DFT results

| compound | symmetry | functional | remark | bulk over shear modulus | longitudinal sound speed [km/s] | transverse sound speed [km/s] | mean sound speed [km/s] | Debye temperature [K] | minimum lattice thermal conductivity [W/(m K)] |
|---|---|---|---|---|---|---|---|---|---|
| MnCu4Te4 | I-42m | r²SCAN | metallic, and in good metals electrons carry most of the heat | 2.70 | 3.61 | 1.80 | 2.02 | 210 | 0.49 |
| Os2CeSi2 | I4/mmm | r²SCAN | metallic, and in good metals electrons carry most of the heat | 1.69 | 4.98 | 2.87 | 3.18 | 367 | 0.89 |
| Nb3GeC | Cmcm | r²SCAN | metallic, and in good metals electrons carry most of the heat | 1.98 | 6.71 | 3.68 | 4.10 | 498 | 1.3 |
| OsBr4 | Pbca | r2SCAN+rVV10 | - | 1.56 | 2.28 | 1.34 | 1.49 | 146 | 0.30 |
| AlGa2Ni4Y | R-3m | r²SCAN | metallic, and in good metals electrons carry most of the heat | 2.20 | 5.38 | 2.86 | 3.20 | 393 | 1.1 |
| Sr3CoRhO6 | C2/c | r2SCAN+U | - | 2.11 | 5.69 | 3.07 | 3.42 | 429 | 1.2 |
| Pt2La2GeAs | P-6m2 | r²SCAN | metallic, and in good metals electrons carry most of the heat | 2.82 | 3.98 | 1.95 | 2.19 | 230 | 0.55 |
| Mg14GaAl | P-6m2 | r²SCAN | metallic, and in good metals electrons carry most of the heat | 1.98 | 5.83 | 3.20 | 3.57 | 382 | 0.88 |